- Mo (#227): HSE06 hybrid DFT computed band gap 0.00 eV; vs expt.: Mo (Im-3m): band gap = 0 eV (a metal, no gap)